Task: estimate the r²SCAN result for Sc4O5 (I4/m).
Answer: phonon-limited resistivity at 300 K along the best direction in r2SCAN 21.36 μΩ cm, ratio of the highest to the lowest resistivity by direction in r2SCAN 1.77, phonon-limited resistivity at 77 K by Ziman's formula 1.44 μΩ cm, rise of the phonon-limited resistivity with temperature at 300 K in r2SCAN 0.460 % per K, Drude lifetime of the electrons at 300 K in r2SCAN 9.1 fs and plasma energy in r2SCAN 4.23 eV

Task: estimate the Boltzmann equation in r2SCAN, with Sc's mass set to 175 result for LuScH2O2 (P-4m2) (temperature: 300, grain: 20, mass of: Sc, mass: 175.0).
Answer: mean lattice thermal conductivity in grains of 20 nm at 300 K by the Boltzmann equation in r2SCAN, with one element's mass changed 4.95 W/(m K)

Q: What does r2SCAN+rVV10 give for the Ba3Ge (041) surface (No. 63)?
A: The work function is 2.34 eV.

Q: What does Meep, on r2SCAN with the gap of HSE06 give for rutile TiO2 (P42/mnm)?
A: The efficiency of a flat lens's zone at 532 nm is 65 %.

Q: What does r2SCAN+rVV10 give for the SrWO4 (101) surface (No. 141)?
A: The surface energy is 0.66 J/m².

Task: estimate the r2SCAN+rVV10 result for In2SnTa2O6 (No. 148).
Answer: ratio of the second-greatest to the greatest of the three principal plasma energies 1, share of sunlight that a flat surface absorbs 50 %, transmittance of daylight through a film 10 nm thick 55 %, plasmonic quality −ε1/ε2 at 633 nm 0.57, reflectance at 633 nm 52 % and contrast of the reflectance between polarisations at 633 nm 45 points

Task: estimate the r2SCAN+rVV10 result for Mg2Sb3(BF4)4F9 (No. 143).
Answer: volume 12.7 Å³ per atom

Task: estimate the r²SCAN result for YCuSnSe3 (No. 160).
Answer: bulk modulus 59 GPa

Task: estimate the phonons at Γ and the response to a field (r2SCAN+rVV10) result for NbSe2I2 (No. 12) (temperature: 600, bands: hse06, carriers: electrons, doping: 19).
Answer: static permittivity, as AMSET was given it 7.6 and polar phonon's effective energy 18 meV

Task: estimate the the bands' velocities (r2SCAN, with PBEsol's spin-orbit correction) result for Hf2As3Se (No. 99) (spin-orbit: if heavy).
Answer: plasma energy in r2SCAN, with any correction for spin-orbit coupling 5.03 eV

Task: estimate the r2SCAN+rVV10 result for Li2ScZrSb8O15N (No. 5).
Answer: bulk modulus 50 GPa

Q: What does PBEsol, with HSE06's band energies give for hexagonal antiperovskite Ba3BiN (carriers: holes)?
A: The hole mobility from full matrix elements, along the best axis is 220 cm²/(V s), the hole mobility in the basal plane, where the crystal is tetragonal, trigonal or hexagonal is 220 cm²/(V s), the hole mobility along c, where the crystal is tetragonal, trigonal or hexagonal is 160 cm²/(V s), the weighted hole mobility, the mobility times the density-of-states mass to the power 3/2 is 45 cm²/(V s), the momentum relaxation time of holes is 32 fs and the size of the Seebeck coefficient with 10¹⁸ holes per cm³, by that model is 350 μV/K.